Calculated properties

## bare monoclinic HfO2(001), ordered monolayer of the phosphonic acid C6H6F9O3P (R-PO(OH)2 → RPO3H* + H*, R = 1H,1H,2H,2H-perfluorohexyl, H* on a surface anion), 2.53 molecules per nm², 2 per cell
rev-vdW-DF2 results
remark: this kind of calculation missed its lab check; protons moved, so the layer isn't quite the equation's product; includes a rearrangement of the surface
SAM thickness (uncoated surface's top atom to molecules' top atom, H atoms excluded): 7.3 Å

## amorphous SiO2 with 4.1 OH per nm², band of the antisymmetric Si-O stretch of OH bonded to Si (mixed with the bend of OH bonded to Si; one mode per cell) at the reacting site before the step O-H* + (O)2Hf(C5H5)(NMe2)* → (O)3Hf(C5H5)* + HNMe2 (earlier: HfCp(NMe2)3 binds at O-H and loses NMe2 as HNMe2, then the grafted group loses NMe2 as HNMe2 to another O-H), 1.5 nm² cell
r2SCAN+rVV10 results
remark: not checked against measurements; one small patch, and a learned potential made the glass
out-of-plane IR intensity per cell: 21 km/mol